1. homogeneous gas-phase protolytic reaction between PtF$_6$ and HCOOH producing Pt(HCOO)F$_5$ and HF: transition-state theory with Eckart tunneling on r2SCAN-D4//ωB97X-D3(BJ) (remark: the same calculation in ωB97M-V missed its lab check on rates; overstated, as the saddle lies below the reactants; strong spin-orbit coupling is left out) log10 k at 100 °C (high-pressure limit, k in cm³ molecule⁻¹ s⁻¹) -19.8, log10 k at 200 °C (high-pressure limit, k in cm³ molecule⁻¹ s⁻¹) -18.2, log10 k at 300 °C (high-pressure limit, k in cm³ molecule⁻¹ s⁻¹) -17.1, log10 k at 400 °C (high-pressure limit, k in cm³ molecule⁻¹ s⁻¹) -16.3
2. homogeneous gas-phase protolytic reaction between SiH$_2$I$_2$ and HBr producing SiH$_2$BrI and HI: transition-state theory with Eckart tunneling on r2SCAN-D4//ωB97X-D3(BJ) (remark: the same calculation in ωB97M-V missed its lab check on rates) log10 k at 100 °C (high-pressure limit, k in cm³ molecule⁻¹ s⁻¹) -31.4, log10 k at 200 °C (high-pressure limit, k in cm³ molecule⁻¹ s⁻¹) -27.5, log10 k at 300 °C (high-pressure limit, k in cm³ molecule⁻¹ s⁻¹) -24.9, log10 k at 400 °C (high-pressure limit, k in cm³ molecule⁻¹ s⁻¹) -23.0
3. homogeneous gas-phase protolytic reaction between SiH(CH$_3$)$_3$ and PH$_3$ producing CH$_3$SiH(CH$_3$)PH$_2$ and CH$_4$: transition-state theory with Eckart tunneling on CCSD(T)//ωB97X-D3(BJ) (remark: the same calculation in ωB97M-V missed its lab check on rates) log10 k at 100 °C (high-pressure limit, k in cm³ molecule⁻¹ s⁻¹) -53.1, log10 k at 200 °C (high-pressure limit, k in cm³ molecule⁻¹ s⁻¹) -44.8, log10 k at 300 °C (high-pressure limit, k in cm³ molecule⁻¹ s⁻¹) -39.2, log10 k at 400 °C (high-pressure limit, k in cm³ molecule⁻¹ s⁻¹) -35.3
4. the gas-phase protolysis Al(CH3CH(CH3)O)(CH3)2 + CH3SH → Al(CH3CH(CH3)O)(CH3S)(CH3) + CH4: transition-state theory with Eckart tunneling on PBE0-D3(BJ)//ωB97X-D3(BJ) (remark: the same calculation in ωB97M-V missed its lab check on rates) log10 k at 100 °C (high-pressure limit, k in cm³ molecule⁻¹ s⁻¹) -16.7, log10 k at 200 °C (high-pressure limit, k in cm³ molecule⁻¹ s⁻¹) -16.4, log10 k at 300 °C (high-pressure limit, k in cm³ molecule⁻¹ s⁻¹) -16.2, log10 k at 400 °C (high-pressure limit, k in cm³ molecule⁻¹ s⁻¹) -16.1